With r2SCAN+D3(BJ), we obtain for a (1 1 0) slab of ZnAgAu2 (P4/mmm, No. 123) (4.2 Å film) a surface energy γ of 1.24 J m-2.
Calculations on a (0 1 0) slab of Bi2O3 (bismuth oxide) (Pbcn, No. 60) (10.4 Å film) with DFT-HSE06 yield a surface energy γ of 0.18 J m-2.
With r2SCAN+rVV10, we obtain for the (10-10) surface of La3FeGa3Ge2 (P-62m) (12.3 Å film) a surface energy γ of 1.05 J m-2.
Calculations on a (0 0 1) slab of Cu4Y (I4/mmm, No. 139) (6.7 Å film) with PET-OMAD-S (machine-learned potential) yield a surface energy γ of 1.22 J m-2.
Calculations on a (1 0 0) slab of NiRb2Br5 (I4mm, No. 107) (7.4 Å film) with MACE-MPA-0 (machine-learned potential) yield a surface energy γ of 0.07 J m-2.
With r2SCAN+rVV10, we obtain for the (10-10) surface of ScZn2 (P63/mmc) (9.0 Å film) a surface energy γ of 1.55 J m-2.
With PET-OMat-S (machine-learned potential), we obtain for a (1 0 1) slab of GaZn4Pt5 (P4/mmm, No. 123) (8.4 Å film) a surface energy γ of 1.38 J m-2.
Calculations on the (010) surface of Cd3HgSe4 (Pmc21) (14.9 Å film) with PET-OMAD-S (machine-learned potential) yield a surface energy γ of 0.24 J m-2.